{"compound": "Sc2MnC2", "space_group": "C2/m", "method": "HSE06", "calculated electronic band gap [eV]": 0.00}
{"compound": "hexagonal CaNbB₄", "space_group": "P6/mmm, #191", "method": "SOGGA", "calculated electronic band gap [eV]": 0.00}
{"compound": "trigonal potassium chromium disulfide", "space_group": "P3̄m1, #164", "system": "(112̄0) surface plane, t_film = 7.2 Å", "method": "GGA-PBEsol", "remark": "doubtful: the gap is so narrow that the bands may be crossed or inverted", "calculated electronic band gap [eV]": 0.08}
{"compound": "orthorhombic Cs₂Ca₂H₂ClF₃", "space_group": "Fmmm, #69", "method": "HSE06", "calculated electronic band gap [eV]": 5.12}